## Cd4ZnS3Se2 [Cm]
TASK results
electron effective mass m*: 0.19 m_e

## CdSiCTe [P3m1], (11-20) surface, 7.7 Å film
PBEsol results
ionisation energy: 4.7 eV

## YSc2InN4 [I4/mmm], (100) surface, 4.6 Å film
PBEsol results
calculated E_gap: 1.2 eV

## ordered W0.5Mo0.5Si2 [C2/m], (100) surface, 15.7 Å film
PBEsol results
density of states within about 0.2 eV of the Fermi energy: 0.326 states/eV per atom